Simulation summary

* TaRh6Zn5 (space group Cmmm): r²SCAN principal component of the electric field gradient at the tantalum site -1.19 ×10²¹ V/m², (Vxx − Vyy)/Vzz at the Ta site 0.13, Ta NQCC (absolute value) 91.4 MHz, highest zero-field quadrupole resonance frequency of the Ta nuclei 19.5 MHz
* CsLiF2 (space group C2/c): r²SCAN principal component of the electric field gradient at the cesium site 6.99 ×10²¹ V/m², (Vxx − Vyy)/Vzz at the Cs site 0.76, Cs NQCC (absolute value) 0.580 MHz, highest zero-field quadrupole resonance frequency of the Cs nuclei 0.117 MHz, principal component of the electric field gradient at the lithium site 0.103 ×10²¹ V/m², (Vxx − Vyy)/Vzz at the Li site 0.29
* Zn2AsAt (space group #122): r²SCAN+rVV10 principal component of the electric field gradient at the zinc site -12.5 ×10²¹ V/m², (Vxx − Vyy)/Vzz at the Zn site 0.35, Zn NQCC (absolute value) 36.9 MHz, highest zero-field quadrupole resonance frequency of the Zn nuclei 10.8 MHz, principal component of the electric field gradient at the arsenic site 0.83 ×10²¹ V/m², (Vxx − Vyy)/Vzz at the As site 0.00
* PdScTeO6 (space group #102): r²SCAN principal component of the electric field gradient at the scandium site 1.72 ×10²¹ V/m², (Vxx − Vyy)/Vzz at the Sc site 0.50, Sc NQCC (absolute value) 9.14 MHz, highest zero-field quadrupole resonance frequency of the Sc nuclei 1.91 MHz, principal component of the electric field gradient at the tellurium site -3.56 ×10²¹ V/m², (Vxx − Vyy)/Vzz at the Te site 0.04